{"compound": "VCuAu", "space_group": "No. 40", "method": "PET-OMat-S (machine-learned potential)", "remark": "doubtful", "energy of mixing from VAu2 and VCu2 in the Cmcm structure [meV/atom]": -14.76}